{"compound": "IrPt2PdSi4", "space_group": "Pm", "system": "+2% biaxial strain in the (010) plane", "method": "DFT-LDA", "volume [Å³ per atom]": 14.6}
{"compound": "SrIr2B2", "space_group": "Fddd", "system": "+4.5% (001) biaxial strain", "method": "TPSS", "density of states within about 0.2 eV of the Fermi level [states/eV per atom]": 0.253}